DFT results

When MoAl2O6 [P-31m, No. 162] is calculated with DFT (r2SCAN), the calculated least direct gap is 2.47 eV.